Calculated properties

cubic nickel monoaluminide (Pm3̄m, #221), titanium impurity atoms dissolved, rich conditions defined by equilibrium with the elemental solids or by vacancy formation energies falling to zero, other intermetallic or compound phases disregarded by optB86b-vdW on r²SCAN geometries (remark: the same calculation in r2SCAN missed its lab check; this route is in doubt) -> Ni-rich equilibrium activation enthalpy of diffusion via V_Ni, with its most stable site as the zero of energy 6.28 eV, equilibrium activation energy for diffusion by the Al vacancy mechanism, relative to its most stable site (Ni-rich limit) 2.50 eV, equilibrium activation energy for diffusion by the Ni vacancy mechanism, relative to its most stable site (Al-rich limit) 3.09 eV, Al-rich equilibrium activation enthalpy of diffusion via V_Al, with its most stable site as the zero of energy 3.57 eV